{"compound": "monticellite (calcium magnesium orthosilicate)", "space_group": "Pnma", "method": "HSE06+D3", "elastic constant C33 [GPa]": 242, "elastic constant C44 [GPa]": 67.1, "elastic constant C66 [GPa]": 53.4}